Crystal & Space group & System & Functional & Remark & Result \\
\hline
Na$_2$ScSbSe$_4$ & P2/m & - & r2SCAN & without LO-TO splitting & ω$_{max}$(Γ) 253 cm^-1 \\
CdCu$_{4}$Sc & F$\bar{4}$3m & +2.4% biaxial strain in the (110) plane & optPBE-vdW & - & DOS near E$_{F}$ (about ±0.2 eV) 0.499 states/eV per atom; strain energy per atom 9.510 meV/atom; half-trace of the in-plane stress tensor (compression negative) 4.233 GPa \\
ordered BeZn$_{0.5}$Cd$_{0.5}$S$_{2}$ & Pm & - & MACE-MPA-0 (machine-learned potential) & - & bulk modulus K 72 GPa \\
MoPt & Pmma & -2.4% biaxial strain in the (010) plane, other dimensions held & AM05 & - & DOS near E$_{F}$ (about ±0.2 eV) 0.728 states/eV per atom; mean magnitude of the group velocity on the Fermi surface 3.697 10⁵ m/s; strain energy per atom 43.48 meV/atom; half-trace of the in-plane stress tensor (compression negative) -20.72 GPa \\
CdPbBr$_{2}$I$_{2}$ & C2/m & - & rVV10 & - & effective mass of electrons 0.33 m_e \\
K2GaBiO4 & P2/m & - & HISS+SOC & without LO-TO splitting & ω$_{max}$(Γ) 537 cm^-1 \\
Zr$_{2}$Ru$_{3}$Si & P$\bar{3}$m1 & - & HSE06 & doubtful: it includes the strain energy of another functional's geometry & formation enthalpy -0.93 eV atom⁻¹ \\
Al$_{2}$SrS$_{2}$Se$_{2}$ & Cccm & - & HSE12s & - & bulk modulus K 36 GPa \\
Hf$_{3}$CN$_{2}$ & Immm & on the lattice of Ti3CN2 & HSE12s & - & DOS near E$_{F}$ (about ±0.2 eV) 0.179 states/eV per atom \\
AuKS & Pnma & - & PET-OMAD-S (machine-learned potential) & - & lowest q = 0 optical phonon frequency ν$_{opt}$ (minus sign if imaginary) 21.90 cm^-1 \\
GaHfSi & Imma & - & PBEsol & - & bulk modulus K 126 GPa \\
AgHfZr & P4/nmm & - & PBEsol & - & lowest q = 0 optical phonon frequency ν$_{opt}$ (minus sign if imaginary) 58.58 cm^-1; phonon contribution to the basal-plane electrical resistivity at 300 K 36.78 μΩ·cm; phonon-limited resistivity along the c axis at 300 K 54.09 μΩ·cm; e-ph coupling constant 0.698; electron mean free path (EMFP) at 300 K 4.051 nm \\
PbGe$_{5}$ & Imm2 & - & HSEsol & - & cell volume per atom 24.8 A^3/atom \\
Zn$_{2}$HgCd$_{3}$Te$_{6}$ & P3m1 & at 0.5 GPa & PET-OMat-S (machine-learned potential) & without LO-TO splitting & ω$_{max}$(Γ) 178 cm^-1 \\
AgSb2 & P-3m1 & - & MS2 & doubtful & mean magnitude of the group velocity on the Fermi surface 9.113 10⁵ m/s \\
Ta$_{2}$N & P6$_{3}$/mmc & on the lattice of Mo2N & r2SCAN & - & DOS near E$_{F}$ (about ±0.2 eV) 0.414 states/eV per atom \\
BaAuIn3 & I4mm & - & HSE06 & - & bulk modulus K 50 GPa \\
PbSi$_{3}$CGe$_{3}$ & Pmm2 & - & MACE-MPA-0 (machine-learned potential) & - & cell volume per atom 20.8 A^3/atom \\
In$_{4}$NSbPAs & Cm & - & optB88-vdW & - & cell volume per atom 26.6 A^3/atom \\
Ga$_{2}$CdBa$_{2}$O$_{6}$ & C2/m & - & BEEF-vdW & - & effective mass of electrons 0.36 m_e \\
In$_{3}$P$_{2}$As & P$\bar{3}$m1 & +0.5% uniaxial strain along [0001] & MS-B86bl & - & calculated energy gap 0.00 eV \\
TlCs$_{2}$Cl$_{3}$ & Immm & - & SCAN0 & - & calculated E$_{g}$ (direct) 6.068 eV \\
AlTlCu$_{2}$SeS$_{3}$ & P1 & - & r²SCAN+SOC & - & formation enthalpy -0.61 eV atom⁻¹ \\
Zr$_{6}$C$_{2}$O & P$\bar{3}$1m & - & HSE06 & - & calculated energy gap 0.00 eV \\